Calculated properties

* hexagonal Fe3 Mn1 Ti2 (10-13) surface (space group P6_3/mmc): r2SCAN surface energy 2.39 J/m²
* K2MnSe2 (space group Ibam), (130) surface: r2SCAN surface energy 0.27 J/m²
* tetragonal Ag2 Ge1 Se4 Sr1 (101) surface (space group I-4): r2SCAN surface energy 0.25 J/m²
* monoclinic Ga1 In7 Se20 (100) surface (space group Cm): r2SCAN+rVV10 surface energy 0.20 J/m²
* tetragonal B2 Ir5 Sc2 Ti1 (311) surface (space group P4/mbm), another cut: PBEsol surface energy 2.49 J/m²
* Ho2TeSe2 (space group Fddd), (013) surface: r2SCAN+rVV10 surface energy 0.58 J/m²
* rhombohedral Be2 Mn1 Si1 (11-23) surface (space group R3m): r2SCAN surface energy 1.43 J/m²
* tetragonal Hg3 Zr5 (110) surface (space group P4/mmm): r2SCAN surface energy 1.46 J/m²
* triclinic Al1 Cu2 In1 S3 Se1 (10-1) surface (space group P1): r2SCAN+rVV10 surface energy 0.66 J/m²
* tetragonal Nb3 Ru4 Zn1 (111) surface (space group P4/mmm): r2SCAN surface energy 2.56 J/m²
* rhombohedral Se4 Sn3 Sr1 (0001) surface (space group R-3m): r2SCAN surface energy 0.22 J/m²
* tetragonal Al2 Ga1 Ni5 (116) surface (space group I4/mmm), no spin: r2SCAN surface energy 2.06 J/m²